DFT results

According to mBEEF, the (010) surface of In2S3 (Fddd) (10.7 Å film) has an IP of 6.45 eV.
According to DFT-r2SCAN, the (11-20) surface of Ba4N2HBr (R-3m) (6.0 Å film) has an IP of 2.35 eV.
According to r2SCAN+D3(BJ), a two-dimensional structure of Nb3ReSe8 (Cm) (1 ML) has an IP of 5.54 eV.
According to DFT-r2SCAN, the (0 1 0) face of YWN3 (C2/m) (7.1-Å-thick slab) has an IP of 4.82 eV.
At the DFT-r2SCAN level, the (0 1 0) face of CsRbHOCl (Cm) (12.9-Å-thick slab) shows an IP of 3.81 eV.
According to BEEF-vdW, the (1 0 0) face of In3AsSSe2 (Pmn21) (8.2-Å-thick slab) has an IP of 5.77 eV.
At the MVS level, a two-dimensional structure of In3GaTeSe3 (Pm) (1 ML) (remark: doubtful) shows an IP of 6.23 eV.
At the DFT-PBEsol level, the (1 0 0) face of AcZn2VN4 (I-42m) (8.0-Å-thick slab) shows an IP of 5.17 eV.